Formula; Symmetry; System; Method; Remark; Result
In-Ga-Zn oxide (amorphous, 3:1:1 metal atomic ratio); -; "In atom (neighbours O at 2.09, 2.12, 2.14 and 2.21 Å; H at 1.75 Å; nearest metal Ga at 3.11 Å; 1.75 Å from the defect) at an O vacancy with one H 2.2 Å away (charge -1; as H on metal; the missing O was bonded to 4 In; the metals nearest to the vacant site are In at 1.8 Å, In at 2.0 Å, In at 2.4 Å, In at 2.6 Å and In at 3.7 Å)"; LAK ΔSCF on r2SCAN geometries; "not checked against measurements; a learned potential made the glass; it may ionize in a larger cell; metals trap two of the electrons, and in HSE06 such forms are almost never as stable as charge +1; without the cell's charged background, about 0.2 eV higher per unit of positive charge"; In 3d XPS binding energy shift vs. the mean over In atoms in the defect-free film -0.16 eV
In-Ga-Zn oxide (amorphous, 2:1:3 metal atomic ratio); -; "In atom (neighbours O at 2.07, 2.14, 2.14, 2.20, 2.23 and 2.62 Å; nearest metal Zn at 2.86 Å; 2.53 Å from the defect) at interstitial H (charge +1; as a hydroxyl; nearest metals Zn at 2.4 Å, In at 2.5 Å, Zn at 2.7 Å, In at 2.7 Å and Ga at 3.0 Å)"; HSE06 ΔSCF on r2SCAN geometries; "not checked against measurements; a learned potential made the glass; includes a lasting rearrangement of the glass; without the cell's charged background, about 0.2 eV higher per unit of positive charge"; In 3d XPS binding energy shift vs. the mean over In atoms in the defect-free film 0.25 eV
amorphous In-Ga-Zn oxide (In:Ga:Zn = 5:1:3); -; "In atom (with a share of the trapped electrons; neighbours O at 2.16, 2.24, 2.28, 2.31 and 2.34 Å; nearest metal In at 3.15 Å; 1.87 Å from the defect) at an O vacancy (charge 0; the missing O was bonded to 4 In; nearest metals In at 1.8 Å, In at 1.9 Å, In at 1.9 Å, In at 3.6 Å and In at 3.7 Å)"; LAK ΔSCF on r2SCAN geometries; "not checked against measurements; a learned potential made the glass"; In 3d XPS binding energy shift vs. the mean over In atoms in the defect-free film -0.14 eV
In-Ga-Zn oxide (amorphous, 1:1:2 metal atomic ratio); -; "In atom (with a share of the trapped electrons; neighbours O at 2.13, 2.18, 2.24 and 2.39 Å; nearest metal Ga at 2.73 Å; 1.68 Å from the defect) at an O vacancy (charge 0; the missing O was bonded to 2 In and 1 Ga; nearest metals Ga at 1.5 Å, In at 1.7 Å, In at 2.2 Å, Ga at 3.3 Å and Ga at 3.5 Å)"; HSE06 ΔSCF on r2SCAN geometries; "not checked against measurements; a learned potential made the glass"; In 3d XPS binding energy shift vs. the mean over In atoms in the defect-free film -0.33 eV
bixbyite In₂O₃; Ia-3, cubic; Vac(In)–Ga(In), charge -1, on the In site with 6 O at 2.13 to 2.23 Å, atom: In with 5 O at 2.05 to 2.22 Å, 3.4 Å from the defect; r2SCAN ΔSCF; such values missed their lab check, which had only other elements; "In 3d binding energy shift with respect to the corresponding site in the pristine bulk -0.22 eV; In 3d XPS chemical shift vs. the mean of all indium sites in the defect-free crystal -0.20 eV; initial-state contribution to the In 3d core-level shift relative to the same site in the perfect crystal -0.17 eV; final-state contribution to the In 3d core-level shift relative to the same site in the perfect crystal -0.05 eV"
amorphous In-Ga-Zn oxide (In:Ga:Zn = 2:3:1); -; "In atom (with a share of the trapped electrons; neighbours O at 2.10, 2.10 and 2.10 Å; nearest metal In at 2.83 Å; 2.84 Å from the defect) at interstitial H (charge -1; as a hydroxyl; nearest metals In at 2.6 Å, Ga at 2.6 Å, In at 2.7 Å, Ga at 2.8 Å and In at 2.8 Å)"; HSE06 ΔSCF on r2SCAN geometries; "not checked against measurements; a learned potential made the glass; metals trap two of the electrons, and in HSE06 such forms are almost never as stable as charge +1; includes a lasting rearrangement of the glass; without the cell's charged background, about 0.2 eV higher per unit of positive charge"; In 3d XPS binding energy shift vs. the mean over In atoms in the defect-free film -0.43 eV
amorphous In-Ga oxide (In:Ga = 1:5); -; "In atom (neighbours O at 2.14, 2.17, 2.24, 2.25 and 2.40 Å; H at 1.72 Å; nearest metal Ga at 3.11 Å; 1.72 Å from the defect) at interstitial H (charge -1; as H on metal; nearest metals In at 1.7 Å, Ga at 2.3 Å, Ga at 2.7 Å, Ga at 2.9 Å and Ga at 3.0 Å)"; r2SCAN ΔSCF; "not checked against measurements; a learned potential made the glass; usually not the lowest form at this charge; includes a lasting rearrangement of the glass; without the cell's charged background, about 0.2 eV higher per unit of positive charge"; In 3d XPS binding energy shift vs. the mean over In atoms in the defect-free film -0.58 eV
amorphous indium-zinc oxide (2:1 In:Zn); -; "metal with a share of the trapped electrons at an O vacancy holding one H (charge -1; with two electrons trapped on metals)"; LAK ΔSCF on r2SCAN geometries; "not checked against measurements; a learned potential made the glass; without the cell's charged background, about 0.2 eV higher per unit of positive charge; most sites may ionize in a larger cell; some sites aren't minima in HSE06; some sites include a lasting rearrangement of the glass; most sites are probably less stable than at charge +1"; "In 3d XPS binding-energy shift from the element's average in the defect-free film (mean over 32 In-occupied sites) -0.34 eV; In 3d XPS binding-energy shift from the element's average in the defect-free film (lowest of 32 sites occupied by In) -0.78 eV; E_b(In 3d, highest of 32 In sites) − E_b(In 3d, defect-free film mean) 0.09 eV; mean shift in In 3d core-electron binding energy (ΔCEBE) across the 5 sites whose first coordination shell is 3 O, measured from the In average in the defect-free film -0.40 eV; site-averaged indium 3d core-electron binding energy shift (ΔCEBE) for the 8 sites bonded to 3 oxygen and 1 hydrogen atoms, relative to the indium mean in the defect-free film -0.22 eV; mean shift in In 3d core-electron binding energy (ΔCEBE) across the 16 sites whose first coordination shell is 4 O, measured from the In average in the defect-free film -0.33 eV"
In-Ga-Zn oxide (amorphous, 2:1:1 metal atomic ratio); -; "In atom (with a share of the trapped electrons; neighbours O at 2.13, 2.16, 2.24 and 2.28 Å; nearest metal Zn at 2.85 Å; 1.81 Å from the defect) at an O vacancy (charge 0; the missing O was bonded to 3 In and 1 Zn; nearest metals In at 1.8 Å, Zn at 2.1 Å, In at 2.3 Å, In at 2.3 Å and Ga at 3.3 Å)"; HSE06 ΔSCF on r2SCAN geometries; "not checked against measurements; a learned potential made the glass"; In 3d XPS binding energy shift vs. the mean over In atoms in the defect-free film -0.36 eV
In-Ga-Zn oxide (amorphous, 5:1:6 metal atomic ratio); -; "In atom (neighbours O at 2.06, 2.15, 2.18 and 2.32 Å; H at 1.81 Å; nearest metal Zn at 3.10 Å; 1.81 Å from the defect) at an O vacancy with one H 2.5 Å away (charge -1; as H on metal; the missing O was bonded to 3 In; the metals nearest to the vacant site are In at 1.9 Å, In at 2.2 Å, In at 2.4 Å, In at 2.5 Å and Ga at 3.6 Å)"; r2SCAN ΔSCF; "not checked against measurements; a learned potential made the glass; it may ionize in a larger cell; metals trap two of the electrons, and in HSE06 such forms are almost never as stable as charge +1; includes a lasting rearrangement of the glass; without the cell's charged background, about 0.2 eV higher per unit of positive charge"; In 3d XPS binding energy shift vs. the mean over In atoms in the defect-free film 0.24 eV
zinc-blende InP; -; point defect Se(P), charge +1, atom: In with 3 P at 2.53 Å and 1 Se at 2.72 Å, 2.7 Å from the defect; HSE06 ΔSCF on r2SCAN geometries; "such values missed their lab check, which had only other elements; one k-point can split like atoms by about 0.3 eV"; In 3d BE shift vs. pristine crystal 0.55 eV
amorphous indium-zinc oxide (5:1 In:Zn); -; "In atom (neighbours O at 2.05, 2.05, 2.06 and 2.18 Å; nearest metal In at 3.16 Å; 2.43 Å from the defect) at an O vacancy (charge +2; the missing O was bonded to 4 In; nearest metals In at 2.4 Å, In at 2.4 Å, In at 2.5 Å, In at 2.6 Å and Zn at 3.7 Å)"; r2SCAN ΔSCF; "not checked against measurements; a learned potential made the glass; without the cell's charged background, about 0.2 eV higher per unit of positive charge"; In 3d XPS binding energy shift vs. the mean over In atoms in the defect-free film 0.75 eV